According to r2SCAN, interstitial H (charge +1) in a-In–Ga–Zn–O with cation ratio In:Ga:Zn = 10:1:1 (remark: not checked against measurements; a learned potential made the glass; without the cell's charged background, about 0.2 eV higher per unit of positive charge; with the core hole its sign may differ; some sites aren't minima in HSE06; some sites include a lasting rearrangement of the glass) has an initial-state O 1s BE shift (avg. over non-OH O within 4 Å of the defect vs. same atoms without it, avg. of 28 sites) of 0.07 eV, an initial-state O 1s core-level shift (CLS) in binding energy, averaged over non-OH O within a 4 Å radius of the defect versus the same atoms in the pristine host, lowest among 28 defect sites of -0.12 eV and an initial-state O 1s ⟨EB(with defect) − EB(without defect)⟩ over the same non-OH O atoms within 4 Å of the defect (maximum of 28 sites) of 0.19 eV. At the r2SCAN level, an O atom (bonded to 3 In and 1 Zn; 3.60 Å from the defect) at an O vacancy (charge 0; the missing O was bonded to 1 In and 2 Zn; nearest metals Zn at 1.6 Å, Zn at 1.6 Å, In at 1.8 Å, In at 3.1 Å and In at 3.6 Å) in amorphous In-Zn oxide (In:Zn = 5:1) (remark: not checked against measurements; a learned potential made the glass; with the core hole its sign may differ) shows an initial-state contribution to the O 1s binding energy shift from the average over O atoms in the defect-free film of 0.37 eV and an initial-state O 1s core-level shift (CLS) from the same atom's binding energy in the pristine structure of 0.01 eV. According to r2SCAN, an O atom (bonded to 3 Ga; 2.74 Å from the defect) at an O vacancy (charge +2; the missing O was bonded to 3 Ga; nearest metals Ga at 2.3 Å, Ga at 2.4 Å, Ga at 2.7 Å, Zn at 2.9 Å and Ga at 3.1 Å) in a-GaZnO (Ga:Zn = 2:1) (remark: not checked against measurements; a learned potential made the glass; includes a lasting rearrangement of the glass; without the cell's charged background, about 0.2 eV higher per unit of positive charge; with the core hole its sign may differ) has an initial-state contribution to the O 1s binding energy shift from the average over O atoms in the defect-free film of -0.03 eV and an initial-state O 1s core-level shift (CLS) from the same atom's binding energy in the pristine structure of -0.01 eV. At the r2SCAN level, an O atom (bonded to 1 In and 3 Zn; 2.92 Å from the defect) at an O vacancy with one H 2.6 Å away (charge -1; as H on metal; the missing O was bonded to 2 In and 2 Zn; the metals nearest to the vacant site are In at 1.6 Å, In at 1.9 Å, Zn at 2.6 Å, Zn at 2.7 Å and Zn at 2.9 Å) in amorphous In-Ga-Zn oxide (In:Ga:Zn = 5:1:6) (remark: not checked against measurements; a learned potential made the glass; it may ionize in a larger cell; metals trap two of the electrons, and in HSE06 such forms are almost never as stable as charge +1; without the cell's charged background, about 0.2 eV higher per unit of positive charge; with the core hole its sign may differ) shows an initial-state contribution to the O 1s binding energy shift from the average over O atoms in the defect-free film of -0.03 eV and an initial-state O 1s core-level shift (CLS) from the same atom's binding energy in the pristine structure of 0.23 eV. At the r2SCAN level, an O vacancy (charge 0) in a-GaZnO (Ga:Zn = 1:2) (remark: not checked against measurements; a learned potential made the glass; with the core hole its sign may differ; some sites include a lasting rearrangement of the glass) shows an initial-state O 1s BE shift (avg. over O within 4 Å of the defect vs. same atoms without it, avg. of 28 sites) of -0.05 eV, an initial-state O 1s binding energy shift (averaged over O atoms within 4 Å of the defect, relative to the same atoms in the defect-free structure, minimum of 28 sites) of -0.39 eV, a highest of 28 per-site averages of the initial-state O 1s XPS binding energy shift for oxygen within 4 Å of the defect, with respect to the same atoms in its absence of 0.09 eV and a scatter (1σ) of the initial-state O 1s binding-energy shift among 28 sites, each averaged over the O within 4 Å of the defect, relative to the same atoms without it of 0.11 eV. According to r2SCAN, an O atom (bonded to 2 In and 1 Ga; 3.22 Å from the defect) at interstitial H (charge -1; as H on metal; nearest metals In at 1.8 Å, In at 2.2 Å, Ga at 3.0 Å, Zn at 3.6 Å and In at 3.7 Å) in amorphous In-Ga-Zn oxide (In:Ga:Zn = 3:2:1) (remark: not checked against measurements; a learned potential made the glass; usually not the lowest form at this charge; includes a lasting rearrangement of the glass; without the cell's charged background, about 0.2 eV higher per unit of positive charge; with the core hole its sign may differ) has an initial-state contribution to the O 1s binding energy shift from the average over O atoms in the defect-free film of 0.04 eV and an initial-state O 1s core-level shift (CLS) from the same atom's binding energy in the pristine structure of 0.06 eV. According to r2SCAN, an O atom (bonded to 1 In and 3 Zn; 2.45 Å from the defect) at an O vacancy holding two H (charge +2; as one H on metal and a hydroxyl; the missing O was bonded to 1 In and 3 Zn; nearest metals Zn at 1.7 Å, In at 1.9 Å, Zn at 2.2 Å, Zn at 2.7 Å and In at 3.3 Å) in a-InZnO (In:Zn = 1:2) (remark: not checked against measurements; a learned potential made the glass; without the cell's charged background, about 0.2 eV higher per unit of positive charge; with the core hole its sign may differ) has an initial-state contribution to the O 1s binding energy shift from the average over O atoms in the defect-free film of 0.46 eV and an initial-state O 1s core-level shift (CLS) from the same atom's binding energy in the pristine structure of -0.01 eV. According to r2SCAN, an O atom (bonded to 1 In, 1 Ga and 1 Zn; 3.89 Å from the defect) at interstitial H (charge -1; as H on metal; nearest metals Ga at 1.8 Å, In at 1.9 Å, Zn at 3.0 Å, In at 3.4 Å and In at 3.4 Å) in a-In–Ga–Zn–O with cation ratio In:Ga:Zn = 3:1:1 (remark: not checked against measurements; a learned potential made the glass; usually not the lowest form at this charge; without the cell's charged background, about 0.2 eV higher per unit of positive charge; with the core hole its sign may differ) has an initial-state contribution to the O 1s binding energy shift from the average over O atoms in the defect-free film of -0.62 eV and an initial-state O 1s core-level shift (CLS) from the same atom's binding energy in the pristine structure of -0.42 eV. At the r2SCAN level, an O atom (bonded to 4 Zn; 3.05 Å from the defect) at an O vacancy (charge 0; the missing O was bonded to 1 In and 3 Zn; nearest metals Zn at 1.6 Å, Zn at 1.8 Å, Zn at 1.8 Å, In at 2.6 Å and Zn at 3.1 Å) in a-InZnO (In:Zn = 1:3) (remark: not checked against measurements; a learned potential made the glass; with the core hole its sign may differ) shows an initial-state contribution to the O 1s binding energy shift from the average over O atoms in the defect-free film of -0.20 eV and an initial-state O 1s core-level shift (CLS) from the same atom's binding energy in the pristine structure of 0.00 eV. At the r2SCAN level, an O atom (bonded to 4 In; 2.99 Å from the defect) at interstitial H (charge +1; as a hydroxyl; nearest metals In at 2.4 Å, In at 2.6 Å, Ga at 2.8 Å, In at 2.8 Å and In at 3.0 Å) in a-InGaO (In:Ga = 3:1) (remark: not checked against measurements; a learned potential made the glass; includes a lasting rearrangement of the glass; without the cell's charged background, about 0.2 eV higher per unit of positive charge; with the core hole its sign may differ) shows an initial-state contribution to the O 1s binding energy shift from the average over O atoms in the defect-free film of -0.01 eV and an initial-state O 1s core-level shift (CLS) from the same atom's binding energy in the pristine structure of 0.28 eV. At the r2SCAN level, an O atom (bonded to 3 Ga; 3.57 Å from the defect) at interstitial H (charge -1; as a hydroxyl; nearest metals Ga at 2.4 Å, Ga at 2.5 Å, Ga at 2.8 Å, Ga at 3.0 Å and Ga at 3.0 Å) in am-Ga2O3 (remark: not checked against measurements; a learned potential made the glass; metals trap two of the electrons; includes a lasting rearrangement of the glass; without the cell's charged background, about 0.2 eV higher per unit of positive charge; with the core hole its sign may differ) shows an initial-state contribution to the O 1s binding energy shift from the average over O atoms in the defect-free film of -0.44 eV and an initial-state O 1s core-level shift (CLS) from the same atom's binding energy in the pristine structure of -0.44 eV. At the r2SCAN level, an O atom (bonded to 3 In and 1 Ga; 3.36 Å from the defect) at an O vacancy holding two H (charge +2; as one H on metal and a hydroxyl; the missing O was bonded to 1 In and 2 Ga; nearest metals Ga at 1.8 Å, Ga at 2.0 Å, In at 2.6 Å, In at 3.3 Å and In at 3.3 Å) in a-InGaO (In:Ga = 2:1) (remark: not checked against measurements; a learned potential made the glass; includes a lasting rearrangement of the glass; without the cell's charged background, about 0.2 eV higher per unit of positive charge; with the core hole its sign may differ) shows an initial-state contribution to the O 1s binding energy shift from the average over O atoms in the defect-free film of 0.63 eV and an initial-state O 1s core-level shift (CLS) from the same atom's binding energy in the pristine structure of 0.60 eV. According to r2SCAN, an O atom (bonded to 3 In and 1 Ga; 2.73 Å from the defect) at an O vacancy holding one H (charge -1; as H on metal; the missing O was bonded to 2 In, 1 Ga and 1 Zn; nearest metals Zn at 2.0 Å, In at 2.2 Å, In at 2.3 Å, Ga at 2.5 Å and Ga at 3.3 Å) in a-In–Ga–Zn–O with cation ratio In:Ga:Zn = 4:1:1 (remark: not checked against measurements; a learned potential made the glass; it may ionize in a larger cell; metals trap two of the electrons, and in HSE06 such forms are almost never as stable as charge +1; without the cell's charged background, about 0.2 eV higher per unit of positive charge; with the core hole its sign may differ) has an initial-state contribution to the O 1s binding energy shift from the average over O atoms in the defect-free film of -0.03 eV and an initial-state O 1s core-level shift (CLS) from the same atom's binding energy in the pristine structure of -0.30 eV. According to r2SCAN, an O atom (bonded to 3 Ga; 3.98 Å from the defect) at interstitial H (charge -1; as a hydroxyl; nearest metals Ga at 2.5 Å, Ga at 2.5 Å, Ga at 2.6 Å, Ga at 2.6 Å and Ga at 3.0 Å) in a-InGaO (In:Ga = 1:5) (remark: not checked against measurements; a learned potential made the glass; metals trap two of the electrons, and in HSE06 such forms are almost never as stable as charge +1; without the cell's charged background, about 0.2 eV higher per unit of positive charge; with the core hole its sign may differ) has an initial-state contribution to the O 1s binding energy shift from the average over O atoms in the defect-free film of -0.89 eV and an initial-state O 1s core-level shift (CLS) from the same atom's binding energy in the pristine structure of -0.14 eV. According to r2SCAN, an O atom (bonded to 2 In and 2 Zn; 3.35 Å from the defect) at interstitial H (charge +1; as a hydroxyl; nearest metals Ga at 2.5 Å, In at 2.7 Å, Ga at 2.9 Å, In at 3.1 Å and Zn at 3.1 Å) in melt-quenched amorphous InGaZnO4 (quench rate 3 K/ps) (remark: not checked against measurements; a learned potential made the glass; without the cell's charged background, about 0.2 eV higher per unit of positive charge; with the core hole its sign may differ) has an initial-state contribution to the O 1s binding energy shift from the average over O atoms in the defect-free film of 0.15 eV and an initial-state O 1s core-level shift (CLS) from the same atom's binding energy in the pristine structure of 0.02 eV. At the r2SCAN level, an O atom (bonded to 4 In; 3.61 Å from the defect) at an O vacancy (charge +2; the missing O was bonded to 4 In; nearest metals In at 2.3 Å, In at 2.5 Å, In at 2.5 Å, In at 2.7 Å and In at 3.7 Å) in am-In2O3 (remark: not checked against measurements; a learned potential made the glass; without the cell's charged background, about 0.2 eV higher per unit of positive charge; with the core hole its sign may differ) shows an initial-state contribution to the O 1s binding energy shift from the average over O atoms in the defect-free film of 0.04 eV and an initial-state O 1s core-level shift (CLS) from the same atom's binding energy in the pristine structure of -0.02 eV.